Computed values

We ran DD-RSH-CAM on CuNbVO6 (P1) and found that its largest spin moment on one atom is 0.876 μB.
When NiRe2O8 (P-3m1) (+1% biaxial strain in the (0001) plane) is calculated with SCAN+rVV10, the largest spin moment on one atom is 1.708 μB, the energy relative to the unstrained cell is 0.846 meV/atom and the mean in-plane stress, positive in tension is 0.898 GPa.
We ran r²SCAN on Rh5Co (P4/mmm) (1.5 GPa) (remark: doubtful: a reported test of magnetic order or of stability may not show what is said of it) and found that its largest spin moment on one atom is 2.184 μB.
We ran rVV10 on α-O (1.5 GPa) and found that its largest spin moment on one atom is 0.645 μB.
When CrTiSi3C5 (P3m1) ((0001) in-plane biaxial strain of +1%, no out-of-plane cell relaxation) is calculated with r2SCAN+rVV10, the largest spin moment on one atom is 1.831 μB, the energy relative to the unstrained cell is 3.491 meV/atom and the mean in-plane stress, positive in tension is 4.954 GPa.
We ran r2SCAN0 on FeTaO4 (I-4m2) (-2.4% biaxial strain parallel to (001)) and found that its largest spin moment on one atom is 4.243 μB. Measurements on unstrained FeTaO4 (P42/mnm) find an ordered moment of 2.96 μB (for Fe, 77 K).
We ran r²SCAN on MnSnF6 (P-1) (remark: not the ground state) and found that its largest spin moment on one atom is 4.432 μB.
When BaMnSO (P2_1/m) is calculated with AM05, the largest spin moment on one atom is 3.746 μB.
When Na3Ti2CoO6 (C2/m) is calculated with r²SCAN, the largest spin moment on one atom is 2.140 μB and the energy of mixing from NaCoO2 and NaTiO2 in the R-3m structure is -156.4 meV/atom.
We ran r2SCANh on CaMgVI6 (P312) (+2% biaxial strain parallel to (0001)) and found that its largest spin moment on one atom is 2.683 μB.
When HgMnSeTe (P3m1) is calculated with HISS (remark: not the ground state), the largest spin moment on one atom is 4.622 μB.
When SrCoS2O8 (C2/m) is calculated with r²SCAN, the largest spin moment on one atom is 2.658 μB.